Simulation summary

melt-quenched amorphous Si0.81Ta0.19O2.1
functional: DFT (r2SCAN)
remark: a learned potential made the glass
energy of formation per atom: -2.915 eV/atom

melt-quenched amorphous Se0.29S0.26Ge0.23Sb0.22
functional: DFT (r2SCAN)
remark: a learned potential made the glass
static dielectric constant: 19.5

melt-quenched amorphous Te0.34Ge0.33Se0.33
functional: r²SCAN+rVV10
remark: a learned potential made the glass
mass density ρm: 4.851 g cm⁻³
Young's modulus of elasticity: 20.2 GPa
average coordination number: 2.69
average distance between bonded atoms: 2.525 angstrom
ΔE_form: -0.0678 eV/atom

melt-quenched amorphous S0.439As0.31Ge0.18Te0.071
functional: a learned potential
ρ_mass: 3.449 g cm⁻³
atomic density (N): 34.92 atoms/nm³
average coordination number: 2.683

melt-quenched amorphous Ti0.37Ta0.33Nb0.3O2.31
functional: r²SCAN+rVV10
remark: a learned potential made the glass
mass density ρm: 5.376 g cm⁻³
Young's modulus of elasticity: 94.5 GPa
avg. CN of cations: 5.53
average distance between bonded atoms: 1.947 angstrom
ΔE_form: -3.06 eV/atom

melt-quenched amorphous Si0.42Al0.34Mg0.24O1.59
functional: r²SCAN+rVV10
remark: a learned potential made the glass
mass density ρm: 2.753 g cm⁻³
Young's modulus of elasticity: 99.7 GPa
avg. CN of cations: 4.34
average distance between bonded atoms: 1.801 angstrom
ΔE_form: -3.04 eV/atom

amorphous As10Te90
functional: r²SCAN+rVV10
remark: a learned potential made the glass
mass density ρm: 5.656 g cm⁻³
Young's modulus of elasticity: 19.0 GPa
average coordination number: 2.32
ΔE_form: 0.127 eV/atom

melt-quenched amorphous Al0.61Hf0.34Si0.05O1.7
functional: DFT (r2SCAN)
remark: a learned potential made the glass
static dielectric constant: 12.0

melt-quenched amorphous Se0.54As0.27Si0.1Ge0.09
functional: DFT (r2SCAN)
remark: a learned potential made the glass
static dielectric constant: 9.54

melt-quenched amorphous Hf0.48Al0.29Zr0.23O1.86
functional: DFT (r2SCAN)
remark: a learned potential made the glass
static dielectric constant: 18.8

melt-quenched amorphous Te0.63Sb0.37
functional: r²SCAN with HSE06's shift
remark: a learned potential made the glass
index of refraction (n) for 1550 nm light: 5.182

melt-quenched amorphous As0.35Se0.35Ge0.3
functional: r²SCAN with HSE06's shift
remark: a learned potential made the glass; this method failed a lab check: Tauc gap, between like materials
computed optical band gap Eg from the Tauc plot: 0.832 eV

melt-quenched amorphous Se0.48Ge0.36Si0.16
functional: r²SCAN+D3
remark: a learned potential made the glass
energy of formation per atom: -0.152 eV/atom

melt-quenched amorphous Ta0.88Sc0.12O2.38
functional: DFT (r2SCAN)
remark: a learned potential made the glass
static dielectric constant: 18.0

melt-quenched amorphous carbon-hydrogen (85 at.% C and 15 at.% H, 2.717 g/cm3)
functional: r²SCAN+rVV10
remark: a learned potential made the glass
Young's modulus of elasticity: 494 GPa
average coordination number: 3.51
average distance between bonded atoms: 1.495 angstrom
ΔE_form: 0.483 eV/atom
mean normal stress (positive in compression): 12 GPa

amorphous Si73H27 at 1.936 g/cm³
functional: DFT (r2SCAN)
remark: a learned potential made the glass
static dielectric constant: 12.7